Computed values

formula, case, method, remark, result
formation of C* and N* from CN* on the Rh(111) facet with N preadsorbed at an areal density of 6.0 nm⁻², in-plane cell area 1.01 nm², optB88-vdW//rev-vdW-DF2, the same calculation in rev-vdW-DF2 missed its lab check on clean surfaces' barriers; the layer rearranges into a lower form than its reference; the layer has a lower arrangement that the search missed, activation barrier for the back reaction starting from separately adsorbed products 1.59 eV
"NH2(ads) → NH(ads) + H(ads) on tetragonal MoSi2(112) (Si termination, Si precoverage 16.9 nm⁻²)", in-plane cell area 1.24 nm², r2SCAN+rVV10//rev-vdW-DF2, the same calculation in rev-vdW-DF2 missed its lab check on clean surfaces' barriers; the surface itself rearranges; the layer rearranges into a lower form than its reference; the layer has a lower arrangement that the search missed, activation barrier for the back reaction starting from separately adsorbed products 2.24 eV
decomposition of surface-bound HCOOH to surface-bound HCOO and H on Mo(110) with 6.2 coadsorbed O atoms per nm², in-plane cell area 1.12 nm², r2SCAN+rVV10//rev-vdW-DF2, "the same calculation in rev-vdW-DF2 missed its lab check on clean surfaces' barriers; the barrier may be too high, as the path starts above the reactants' lowest state", "activation barrier for the back reaction starting from separately adsorbed products 1.79 eV; change in apparent activation energy relative to the clean surface, both measured from the gas phase 0.48 eV"
H2* dissociation to 2 H* on Ir(111) pre-covered with 9.7 O atoms/nm², in-plane cell area 1.03 nm², optB88-vdW//rev-vdW-DF2, "the same calculation in rev-vdW-DF2 missed its lab check on clean surfaces' barriers; the layer rearranges into a higher form than its reference, and a lower one may exist; the barrier may be too high, as the path starts above the reactants' lowest state; a stray imaginary mode, so a lower structure may lie near; the search may have missed a lower arrangement of the layer; DFT didn't follow the whole path", activation barrier for the back reaction starting from separately adsorbed products 0.35 eV
the reaction Ni(acac)* → Ni* + acac* on Al/Ni-terminated NiAl(110) precovered with 12.8 Al per nm², "0.94 nm² cell, acac: acetylacetonate", rev-vdW-DF2, this method missed its lab check on clean surfaces' barriers; the surface itself rearranges, activation barrier for the back reaction starting from separately adsorbed products 0.98 eV
the reaction CO2* → CO* + O* on Ru(10-15) precovered with 8.9 O per nm², 1.35 nm² cell, optB88-vdW//rev-vdW-DF2, "the same calculation in rev-vdW-DF2 missed its lab check on clean surfaces' barriers; the layer rearranges into a higher form than its reference, and a lower one may exist; the barrier may be too high, as the path starts above the reactants' lowest state; the search may have missed a lower arrangement of the layer", activation barrier for the back reaction starting from separately adsorbed products 0.78 eV
the reaction SiHCl3* → SiCl3* + H* on Si-terminated C54-TiSi2(111) precovered with 8.8 Si per nm², 1.36 nm² cell, RPBE//rev-vdW-DF2, -, activation barrier for the back reaction starting from separately adsorbed products 1.66 eV; ETS relative to the gas-phase reactant 1.41 eV
reaction CH3* → CH2* + H* on Al-terminated RuAl(100) precovered with 5.6 CH3 per nm², in-plane cell area 1.07 nm², r2SCAN+rVV10//rev-vdW-DF2, the same calculation in rev-vdW-DF2 missed its lab check on clean surfaces' barriers, "activation barrier for the back reaction starting from separately adsorbed products 1.01 eV; change in apparent activation energy relative to the clean surface, both measured from the gas phase 0.06 eV"
reaction Al(acac)* → Al* + acac* on Al-terminated θ-CuAl2(001) precovered with 10.9 O per nm², "1.46 nm² cell, acac: acetylacetonate", rev-vdW-DF2, "this method missed its lab check on clean surfaces' barriers; the surface itself rearranges; the layer has a lower arrangement that the search missed; the saddle has no imaginary mode on a rigid slab; counts from the reactant's rearranged layer; the top may be too high, as its layer is in a higher form than the reactant's; may include a further rebuilding of the surface; the barrier may be too low, as DFT didn't follow the whole path", activation barrier for the back reaction starting from separately adsorbed products 2.54 eV